Calculated properties

trifluoroacetylacetone (enol) adsorbed on bare Mo(110) (not dissociated, surface concentration 0.89E14 cm-2) was studied in rev-vdW-DF2, where its min. d(C–Mo), adsorbate C to surface Mo equals 2.17 angstrom.